[DFT-r2SCAN] CuPt-ordered GaAlAs2 in R3m, at 1.5 GPa: dilatation ΔV/V = -1.923 %
[DFT (LDA)] titanium carbide Ti₂C in Fd3̄m, No. 227: DOS within ~0.4 eV of E_F = 0.554 states/eV per atom